MnScTiS4 [Imma] was studied in r2SCAN (remark: the magnetic order is undecided), where its magnetic moment equals 0.57 μB/atom.
Within r2SCAN, LaSc2N3 (lanthanum scandium nitride) [P63/mmc, no. 194] is found to have a magnetic moment of 0.00 μB/atom.
A (10-13) slab of 2H epsilon-gallium selenide was studied in r2SCAN+rVV10 (remark: may be polar), where its surface energy equals 0.80 J/m2.
Within PBEsol+DMFT at 600 K with a fixed double counting, paramagnetic, Co6NiPt intermetallic [Fm-3m, no. 225] (double counting: fixed, bands: pbesol, kelvin: 600) is found to have a paramagnet's gap by DMFT of 0.0 eV, a mass enhancement by DMFT of 2.46, an electronic heat capacity coefficient γ by DMFT, per formula unit of 143.2 mJ/(mol K²), a paramagnet's largest lasting local moment along one axis by DMFT of 0.94 μB and a largest instantaneous local moment along one axis by DMFT of 1.67 μB.
YFe3Co2 [P6/mmm] was studied in r2SCAN with spin-orbit coupling, self-consistent, where its self-consistent anisotropy constant K in r2SCAN equals -0.76 MJ/m³ and its self-consistent anisotropy energy per magnetic atom in r2SCAN equals -0.083 meV.
Mn2Pd intermetallic [Cmcm, no. 63] was studied in r2SCAN, where its volume equals 14.9 Å³/atom.
Within r2SCAN, Ir5Bi [P4/nmm] is found to have a density of 18.40 g/cm³, an energy above competing phases of 55 meV/atom, a cohesive energy of 6.28 eV/atom and a states at Fermi level of 0.82 per eV per atom.
Within r2SCAN+DMFT at 600 K with a fixed double counting, paramagnetic, SrCo5P3 (strontium cobalt phosphide) [Cmcm, no. 63] (double counting: fixed, bands: r2scan, kelvin: 600) is found to have a paramagnet's gap by DMFT of 0.0 eV, a mass enhancement by DMFT of 1.47, an electronic heat capacity coefficient γ by DMFT, per formula unit of 33.8 mJ/(mol K²), a paramagnet's largest lasting local moment along one axis by DMFT of 0.25 μB and a largest instantaneous local moment along one axis by DMFT of 1.38 μB.
Within r2SCAN, BaZn2AsP [P21/c, no. 14] is found to have a formation energy of -0.80 eV/atom.
Within r2SCAN, VCrGe2 (vanadium chromium germanide) [Fm-3m, no. 225] is found to have a density of 6.73 g/cm³, an energy above competing phases of 158 meV/atom, a cohesive energy of 3.99 eV/atom and a states at Fermi level of 0.41 per eV per atom.
Fe4CoPd6Pt7 intermetallic [Amm2, no. 38] was studied in r2SCAN, where its bulk modulus equals 214 GPa.
Within r2SCAN+U, CuMn2O3 (copper manganese oxide) [C2/m, no. 12] is found to have a volume of 11.6 Å³/atom.